Calculated properties

Compound, Space group, Functional, ΔHf [eV/atom]
Sm6Ni16P7, Fm-3m, DFT-PBE, -0.64